| formula | case | theory | remark | log10 of the rate constant of the reaction from the adsorbed state in s⁻¹ (250 °C) |
|---|---|---|---|---|
| amorphous HfO2 with 6.7 OH/nm² | reaction [C4H4N]* + Hf(NMe2)4 → NMe2* + [C4H4N]Hf(NMe2)3 (Hf(NMe2)4 = tetrakis(dimethylamido)hafnium) at a full inhibitor layer of pyrrole (bound by pyrrole + OH* → C4H4N* + H2O; 3.3 per nm²), less one molecule per cell,, 1.19 nm² surface unit cell, gas-phase pressure of 10 Pa | transition-state theory on rev-vdW-DF2//r2SCAN+rVV10 | not checked against measurements; from a constrained structure, not a true saddle; one patch of a glass that a learned potential made; the products lie above the transition state; with estimated vibrations | 2.6 |